r2SCAN gives Al₃As₃In₄P₄ in R3m, no. 160 (at 1.5 GPa) (remark: doubtful) a mean electron effective mass of 0.12 electron masses.
r2SCAN+rVV10 gives Sn3CdS4 in P-43m (remark: doubtful: the gap is so narrow that the bands may be inverted) a hole mass (harmonic mean over directions) of 0.613 m_e.
HSE06 predicts that Bi₂CaO₆Ti in P6̄m2, no. 187 (on the lattice of CaBi2HfO6) has a mean distance to the nearest neighbour of 2.112 Å and a mean distance from the Ti site to its 5 nearest neighbours of 2.030 Å.
r2SCAN gives Cd4SSe3 in Pmm2 a volume of 28 Å³ per atom.
r2SCAN gives Ge₂InLaO₇ in C2/m, no. 12 an onset of strong absorption (10 per μm) of 4.849 eV, a reflectance at 589 nm of 9.845 %, a refractive index at 589 nm of 1.914, an extinction coefficient at 589 nm of 0.000, a refractive index at 193 nm of 2.297 and an extinction coefficient at 193 nm of 0.524.
GW (G0W0@PBE) predicts that TiO2 in P3121 has a computed smallest direct gap of 5.759 eV. When TiO2 (anatase, I41/amd) is measured, the smallest direct gap is 3.5 eV.
r2SCAN predicts that Au4AgGa in Cmmm has a density of 15.48 g/cm³, a mean distance to the nearest neighbour of 2.791 Å, a lattice constant a of 4.804 Å, a lattice constant b of 9.066 Å, a lattice constant c of 4.756 Å and a mean distance from the Ga site to its 14 nearest neighbours of 3.004 Å.
HSE06 gives Mo₂Si₂TiZr in Pmn2₁, no. 31 a computed band gap of 0.0 eV.